compound  space group  system  theory  result
4H-silicon carbide  -  +1% biaxial strain in the (10-10) plane  DFT-r2SCAN  E_strained − E_unstrained 3.621 meV/atom; mean in-plane stress (negative in compression) 5.587 GPa
InCuNiNb  F-43m  -  DFT-PBEsol  bulk modulus B_0 172 GPa
Cu7Rh  Fm-3m  -  DFT-r2SCAN  mean atomic volume 11.8 Å3/atom
LuScIn2N4  Cmmm  -  DFT-HSE06  computed E_g^dir 1.252 eV
InZnAgS3  Cm  -  DFT-PBEsol  Debye temperature from elastic wave velocities 249.4 K
SrLaNO  R3m  -  DFT-PBEsol  lowest optical phonon frequency at Γ (imaginary shown as negative) 88.34 cm-1; ⟨ε_∞⟩ 6.146; lattice thermal conductivity (κ_xx + κ_yy + κ_zz)/3 at 300 K 5.163 W m⁻¹ K⁻¹; κ_ph(300 K) perpendicular to the c axis 5.716 W m⁻¹ K⁻¹; lattice thermal conductivity in the c direction at 300 K 4.058 W m⁻¹ K⁻¹; isotopically pure lattice thermal conductivity κ_pure at 300 K, averaged over x, y and z 5.169 W m⁻¹ K⁻¹
Al2WHf3  P-3m1  -  MACE-MPA-0 (machine-learned potential)  modulus of rigidity (Hill average) 74.67 GPa; Hill-averaged Young's modulus 193.9 GPa; elastic stiffness coefficient c11 275.3 GPa; elastic stiffness coefficient c12 114.0 GPa; elastic stiffness coefficient c13 92.40 GPa; elastic stiffness coefficient c33 294.7 GPa
AuAsSe  Cm  -  r2SCAN+D3(BJ)  mean bond length between the Se site and its 7 nearest neighbours 2.929 Å